First-principles data

| compound | space group | case | functional | remark | result |
|---|---|---|---|---|---|
| NaInSe2 | R-3m | +2.4% uniaxial strain along [1-100] | revPBE+D3(BJ) | without LO-TO splitting | top zone-centre optical mode 214 cm^-1 |
| orthorhombic MnNBr | Cmmm | at 6 GPa | HSE | - | calculated band gap 0.00 eV |
| cubic OsNi2Si | Fm-3m | - | GGA-PBEsol | without LO-TO splitting | top zone-centre optical mode 226 cm^-1 |
| In2SeS | - | sheet | GGA-PBEsol | - | VBM depth below vacuum 6.18 eV |